First-principles data

Formula & Case & Functional & Remark & Result \\
\hline
amorphous Al2O3 with 7.2 OH per nm² & reaction O-H* + SiH4 → O-SiH3* + H2, 1.11 nm² cell, gas at 10 Pa & transition-state theory on rev-vdW-DF2//r2SCAN+rVV10 & this method missed its lab check on sticking probabilities; a higher saddle may lie on the way; an unconfirmed saddle; an upper limit; from a constrained structure, not a true saddle; one patch of a glass that a learned potential made; other bonds change too; the slab has a lower form & log k$_{b}$ (base 10, backward reaction, s⁻¹) at 250 °C 1.3; log10 of the reactive sticking probability at 250 °C -7.0 \\
amorphous Si3N4 with 4.3 NH2 and 4.3 NH per nm² & reaction N-H* + BCl3 → N-BCl2* + HCl, 1.16 nm² cell, gas at 10 Pa & transition-state theory on optB88-vdW//r2SCAN+rVV10 & r2SCAN+rVV10 missed its lab check on sticking probabilities; its edge-sharing tetrahedra may be unusually reactive; one patch of a glass that a learned potential made; the adsorbed by-product has given its proton to another atom; the slab has a lower form & log k$_{b}$ (base 10, backward reaction, s⁻¹) at 250 °C 10.3 \\
methylated a-SiO$_{2}$ representing SiOCH, with surface densities of 2.8 nm⁻² for Si-CH$_{3}$ and 1.4 nm⁻² for OH & reaction Ru(dmbd)(CO)3 → Ru(dmbd)(CO)2* + CO (Ru(dmbd)(CO)3 = tricarbonyl(2,3-dimethylbutadiene)ruthenium) at a full inhibitor layer of (dimethylamino)trimethylsilane (bound by SiMe3(NMe2) + H* → SiC3H9* + C2H7N; 0.7 per nm²), 10 Pa gas pressure, 1.45 nm² cell & transition-state theory on ωB97M-V//r2SCAN+rVV10 & not checked against measurements; a product has no bond to the surface, and might desorb; from a constrained structure, not a true saddle; one patch of a glass that a learned potential made; the slab may have a lower form; with estimated vibrations & log k$_{b}$ (base 10, backward reaction, s⁻¹) at 250 °C 9.2 \\
bare molybdenum(110) & reaction MoCl5 → MoCl4* + Cl* at a full inhibitor layer of bis(dimethylamino)dimethylsilane (bound by SiMe2(NMe2)2 → SiC6H17N2* + ½ H2; 2.0 per nm²), 10 Pa gas pressure, 1.54 nm² cell & transition-state theory on rev-vdW-DF2//r2SCAN+rVV10 & not checked against measurements; from a constrained structure, not a true saddle; other bonds change too; the inhibitors move aside, over an unknown barrier; with estimated vibrations & log k$_{b}$ (base 10, backward reaction, s⁻¹) at 400 °C 5.5 \\
amorphous HfO$_{2}$ with 6.7×10¹⁴ OH/cm² & reaction OH* + Hhfac → hfac* + H2O (Hhfac = hexafluoroacetylacetone (enol)), 10 Pa gas pressure, 1.19 nm² cell & transition-state theory on r2SCAN+rVV10 & this method missed its lab check on sticking probabilities; one patch of a glass that a learned potential made; other bonds change too; with estimated vibrations & log k$_{b}$ (base 10, backward reaction, s⁻¹) at 250 °C 5.8 \\
bare cubic TaN(100), distorted & reaction Ru(dmpd)2 → C14H21Ru* + H* (by C-H scission, on the surface's metal atoms; Ru(dmpd)2 = bis(2,4-dimethylpentadienyl)ruthenium), 10 Pa gas pressure, 1.54 nm² cell & transition-state theory on r2SCAN+rVV10 & this method missed its lab check on sticking probabilities; its electronic state is in doubt; other bonds change too; the ideal slab's distortion is peculiar to this cell & log k$_{b}$ (base 10, backward reaction, s⁻¹) at 250 °C 3.4; log10 of the reactive sticking probability at 250 °C 0.0 \\
bare tungsten(110) & reaction Ta(NMe2)5 → Ta(NMe2)4* + NMe2* (Ta(NMe2)5 = pentakis(dimethylamido)tantalum) at a full inhibitor layer of acetylacetone (enol) (bound by Hacac → C5H7O2* + ½ H2; 2.7 per nm²), less one molecule per cell,, 10 Pa gas pressure, 1.48 nm² cell & transition-state theory on r2SCAN+rVV10 & not checked against measurements; a product has no bond to the surface, and might desorb; with estimated vibrations & log k$_{b}$ (base 10, backward reaction, s⁻¹) at 250 °C 0.1 \\
TiN(111):NH (one NH in each N site of the next layer to grow) & reaction N-H* + MoCl5 → N-MoCl4* + HCl, 10 Pa gas pressure, 0.93 nm² cell & transition-state theory on r2SCAN+rVV10 & this method missed its lab check on sticking probabilities; a lower path may exist & log k$_{b}$ (base 10, backward reaction, s⁻¹) at 250 °C 10.9; log10 of the reactive sticking probability at 250 °C 0.0 \\
bare copper(111) & reaction HfCp(NMe2)3 → C11H22HfN3* + H* (by C-H scission; HfCp(NMe2)3 = (cyclopentadienyl)tris(dimethylamido)hafnium) at a full inhibitor layer of hexafluoroacetylacetone (enol) (bound by Hhfac → C5HO2F6* + ½ H2; 2.7 per nm²), 10 Pa gas pressure, 1.48 nm² cell & transition-state theory on r2SCAN+rVV10 & not checked against measurements; a product has no bond to the surface, and might desorb; an unconfirmed saddle; the inhibitors move aside, over an unknown barrier; with estimated vibrations & log k$_{b}$ (base 10, backward reaction, s⁻¹) at 250 °C 3.7 \\
bare Ru(0001) & reaction HfCp2Cl2 → Hf(C5H5)2Cl* + Cl* (HfCp2Cl2 = dichlorobis(cyclopentadienyl)hafnium) at a full inhibitor layer of acetic acid (bound by AcOH → C2H3O2* + ½ H2; 7.6 per nm²), less one molecule per cell,, 1.57 nm² cell, gas at 10 Pa & transition-state theory on optB88-vdW//r2SCAN+rVV10 & not checked against measurements; a product has no bond to the surface, and might desorb; an unconfirmed saddle; with estimated vibrations & log k$_{b}$ (base 10, backward reaction, s⁻¹) at 250 °C -0.5 \\
bare platinum(111) & reaction Ru(chd)(CO)3 → C9H7O3Ru* + H* (by C-H scission; Ru(chd)(CO)3 = tricarbonyl(1,3-cyclohexadiene)ruthenium), 10 Pa gas pressure, 1.07 nm² cell & transition-state theory on optB88-vdW//r2SCAN+rVV10 & r2SCAN+rVV10 missed its lab check on sticking probabilities; its electronic state is in doubt; other bonds change too; with estimated vibrations & log k$_{b}$ (base 10, backward reaction, s⁻¹) at 250 °C 4.2 \\
hydroxylated monoclinic ZrO2(-111), with 4.5 bridging OH per nm² & reaction [C4H10O3P]H* + MoO2Cl2 → [C4H10O3P]MoO2Cl* + HCl at a full inhibitor layer of butylphosphonic acid (bound by BuPO3H2 + OH* → PC4H10O3* + H2O; 4.5 per nm²), 1.33 nm² cell, gas at 10 Pa & transition-state theory on r2SCAN+rVV10 & not checked against measurements; a chelated product may be lower; an unconfirmed saddle; the reference layer relaxed to a lower form; with estimated vibrations & log k$_{b}$ (base 10, backward reaction, s⁻¹) at 400 °C 8.7 \\